Simulation summary

According to ωB97X-D3(BJ), the product complex (PC) for the abstraction AlH(CH3)2(g) + O(g) → AlH(CH2)(CH3)(g) + OH(g) (in the S = 1 spin state) has an interatomic distance R(C-H) for the bond cleaved during the reaction of 3.29 Å, a Mayer bond index of the C-H bond that the reaction cleaves of 0.00, an O–H distance (bond formed in the reaction) of 0.96 Å and an O-H MBO (bond formed on reaction) of 0.95. At the ωB97X-D3(BJ) level, the gas-phase abstraction Rh(C2H4)2(acac) + O → Rh(CH3C(O)CHC(CH2)O)(C2H4)2 + OH (acac: acetylacetonate) shows an internuclear separation of the reacting C–H bond in the first reactant of 1.10 Å, a first-reactant Mayer bond order for the C–H bond that undergoes reaction of 0.96, a Hirshfeld charge q_Rh in reactant 1 of 0.36 e and a Hirshfeld atomic charge of the carbon at the reaction centre in the first reactant of -0.12 e. According to ωB97X-D3(BJ), the entrance complex for the Nb(CH3O)4(HCHO) + CH4 abstraction channel of the gas-phase Nb(CH3O)5 + CH3 reaction (multiplicity = 2) has an interatomic distance R(C-H) for the bond cleaved during the reaction of 1.10 Å, a Mayer bond index of the C-H bond that the reaction cleaves of 0.96, a C–H distance (bond formed in the reaction) of 2.93 Å and a C-H MBO (bond formed on reaction) of 0.00. According to ωB97X-D3(BJ), the gas-phase abstraction Co(Me-amd)2 + CH3 → Co(CH3NC(CH3)NCH2)(Me-amd) + CH4 (Me-amd: N,N'-dimethylacetamidinate) has an internuclear separation of the reacting C–H bond in the first reactant of 1.10 Å, a first-reactant Mayer bond order for the C–H bond that undergoes reaction of 0.96, a Hirshfeld charge q_Co in reactant 1 of 0.37 e and a Hirshfeld atomic charge of the carbon at the reaction centre in the first reactant of -0.07 e.